CsHF [C2/m]; DFT (PBEsol); lattice constant a 5.835 angstrom; length of lattice vector b 5.834 angstrom; density 3.707 g/cm3; β (conventional cell) 108.9 deg; distance from hydrogen to the closest atom in its first coordination shell 0.773 angstrom; longest H–X distance (X = first-shell neighbor) 0.773 angstrom